DFT results

hybrid DFT (HSE06) run on strontium iridium rhodium nitride (Sr₂IrRhN₂) in Pmmm, no. 47 finished: lowest zone-center optical phonon frequency (negative if imaginary) = 68.71 cm-1
MACE-MPA-0 (machine-learned potential) run on barium hafnium lead oxide (Ba₄Hf₃PbO₁₂) in P4/mmm, no. 123 finished: bulk modulus K = 138 GPa
AM05 run on intermetallic BaPd₂Sn in R3̄m, no. 166 finished: D(E) averaged from about 0.2 eV below to about 0.2 eV above EF = 0.602 states/eV per atom, ⟨vF⟩ = 5.914 10⁵ m/s, GH = 24.59 GPa, Young's modulus (Voigt–Reuss–Hill average) = 64.73 GPa, second-order elastic constant C11 = 128.7 GPa, second-order elastic constant C12 = 60.53 GPa
DFT (r2SCAN) run on indium gallium aluminum phosphide (In₂Ga₄AlP₇) in Imm2, no. 44, uniaxial strain ∥ [100]: +2% finished: E(ε) − E(0) = 3.331 meV per atom, stress along the uniaxial loading direction (positive for tension) = 2.427 GPa